Computed values

amorphous 5:1:6 indium-gallium-zinc oxide, Ga atom (bonded to 4 O; 2.41 Å from the defect) at interstitial H (charge -1; as H on metal; nearest metals Ga at 1.6 Å, Ga at 2.4 Å, Zn at 2.4 Å, Zn at 2.9 Å and In at 3.2 Å); r2SCAN meta-GGA (remark: such values missed their lab check; a learned potential made the glass; usually not the lowest form at this charge); quadrupole coupling C_Q of ⁷¹Ga -17.9 MHz; field-gradient asymmetry η 0.89
amorphous InGaZnO4, Ga atom (bonded to 4 O; 3.73 Å from the defect) at an O vacancy holding one H (charge -1; as H on metal; the missing O was bonded to 2 In and 1 Ga; nearest metals In at 1.9 Å, In at 2.5 Å, Ga at 3.1 Å, Ga at 3.7 Å and Ga at 3.8 Å); r2SCAN meta-GGA (remark: such values missed their lab check; a learned potential made the glass; it may ionize in a larger cell; metals trap two of the electrons, and in HSE06 such forms are almost never as stable as charge +1); quadrupole coupling C_Q of ⁷¹Ga -13.2 MHz; field-gradient asymmetry η 0.82